Formula & Space group & System & Method & D(E) averaged from about 0.4 eV below to about 0.4 eV above E$_{F}$ [states/eV per atom] \\
\hline
Mg7CdRh4 & Imma & far pair & DFT-HSE06 & 0.277 \\
Ti$_{8}$C$_{4}$NO$_{3}$ & R-3m & substitutional Si impurity at the C site (SiC) (site 1 of 2), 25% Si & DFT-r2SCAN & 0.402 \\